Calculated properties

formula & symmetry & case & theory & remark & phonon MFP Λ at κ$_{cum}$/κ$_L$ = 50% [nm] \\
\hline
ZnInGaO4 & R3m & Ca on In's site, ordered model, charge -1, no free-carrier scattering, 1e20 defects/cm³, 300 K, relaxation-time approximation & PBEsol (partly with r2SCAN force constants) + T-matrix and Boltzmann transport & the same calculation in r2SCAN missed its lab check on dopants that give free carriers; the defect's scattering is probably a little low; the real, disordered material conducts heat much less well & 180 \\